formula	symmetry	system	method	remark	result
Co4Pd6Pt4Be	I4/mmm	double counting: fixed, bands: r2scan, kelvin: 600	r²SCAN+DMFT at 600 K with a fixed double counting	-	magnetic-ion character at the poorer band edge in DMFT, set to 0 if gapless or if a wide band determines the gap 0.00 %
AgAl2SbSe2	I-4m2	-	r²SCAN+rVV10	-	crystallographic density Dx 4.70 g/cm3; energy above the convex hull of competing phases 123 meV/atom; atomisation energy per atom 3.63 eV/atom
W2Mg4O9	C2/c, No. 15	-	r²SCAN+U	-	compression modulus 158 GPa
Mn3BaSe4	Cm, No. 8	-	r2SCAN	-	crystallographic density Dx 4.73 g/cm3; energy above the convex hull of competing phases 38 meV/atom; atomisation energy per atom 4.01 eV/atom
NiGe3	P-1, No. 2	-	r2SCAN	-	average volume per atom 18.0 Å^3/atom
Sc2Te2S	C2/c	-	r²SCAN+rVV10	-	average volume per atom 26.7 Å^3/atom
ScYTe3	P6_3/mmc, No. 194	-	r²SCAN+rVV10	-	total magnetic moment per atom 0.00 μB per atom
AgCsI2	I4/mcm, No. 140	-	r2SCAN	-	total magnetic moment per atom 0.00 μB per atom
FeB3	P21/m	double counting: fixed, bands: pbesol, kelvin: 600	PBEsol+DMFT at 600 K with a fixed double counting, paramagnetic	-	DMFT bandgap Eg in the PM phase 0.0 eV; DMFT quasiparticle mass enhancement m*/mb 1.53; DMFT-calculated electronic heat capacity coefficient per f.u. 5.5 mJ/(mol K²); largest long-lived local moment along one axis in paramagnetic DMFT 0.24 μ_B; largest instantaneous local magnetic moment along one axis from DMFT 1.67 μ_B
TcNi2B2	C2/m	-	r2SCAN	-	average volume per atom 9.1 Å^3/atom
Al3O3N	R-3m, No. 166	(11-23) slab	r2SCAN	may be polar	E_surf 2.49 J/m^2
NbTeF2	R-3, No. 148	-	r²SCAN+rVV10	the magnetic order is undecided	largest local moment 0.06 μ_B; μ0M 0.02 T; magnitude of the spin polarisation P at the Fermi energy 42 %